{"compound": "Au₆Rb₂P₂IBr", "space_group": "P3m1, No. 156", "system": "superlattice with 2/2 periodicity", "method": "AM05", "remark": "doubtful: the gap is so narrow that the bands may be crossed or inverted", "computed band gap [eV]": 0.07}
{"compound": "Ga₂SeS", "system": "2D sheet, bilayer, parallel stacking, Se over Ga", "method": "PBE+D3(BJ)", "remark": "doubtful", "VBM depth below vacuum [eV]": 5.97}
{"compound": "ZnCdTe2", "space_group": "P-4m2", "method": "PBEsol", "heat of formation [eV atom⁻¹]": -0.38}
{"compound": "Pd2GeSi", "space_group": "Pmc21", "method": "PET-OMAD-S (machine-learned potential)", "heat of formation [eV atom⁻¹]": -0.56}